DFT results

compound; space group; system; method; AMSET p-type PF_best/PF_worst at 900 K and the optimal doping for the best axis; ZT_max (p-type, T = 900 K, κph assumed); valence-band deformation potential [eV]; optical dielectric constant (AMSET input); low-frequency dielectric constant used as input to AMSET; effective PO phonon energy ħω_PO [meV]
ordered ZnSe₀.₈S₀.₂; No. 82; temperature: 900, carriers: holes, doping: 19; DFT (r2SCAN); 1.1; 0.75; 1.9; 6.2; 9.3; 33